Calculated properties

Within r2SCAN meta-GGA, O<sub>7</sub>Sb<sub>4</sub> (P-1, No. 2) is found to have a B/G of 1.26, a v<sub>l</sub> of 4.16 km/s, a transverse acoustic velocity of 2.58 km/s, a Debye velocity of 2.85 km/s, a Debye temperature (Θ<sub>D</sub>) of 345 K and a κ<sub>ph</sub>,min of 0.86 W/m·K.

Within r²SCAN+rVV10 shifted to the HSE06 gap, C<sub>8</sub>H<sub>6</sub>ClI (P1, No. 1) is found to have a threshold energy for direct absorption of 1 per micrometer of 3.65 eV, a theoretical onset–gap separation (E<sub>onset</sub> − E<sub>gap</sub>) of 0.06 eV, a threshold energy for direct absorption of 10 per micrometer of 3.82 eV, a direct optical absorption coefficient α at λ = 589 nm of 0.00 per μm and an ideal solar cell efficiency η (thickness L = 0.5 μm, direct absorption) of 0.7 %.

NbRh<sub>2</sub>Sn (I4/mmm, No. 139) was studied in r2SCAN meta-GGA, where its ε<sub>2</sub>^inter(3 eV) equals 24 and its ε<sub>2</sub>^inter(5 eV) equals 10.

Within r2SCAN meta-GGA, NbPt<sub>6</sub>Y (P4/mmm, No. 123) is found to have an absorption cross section per unit volume of a small sphere in water from 400 to 700 nm of 6.8 μm²/μm³ and an absorption cross section per unit volume of a small sphere in water from 700 to 1350 nm of 2.3 μm²/μm³.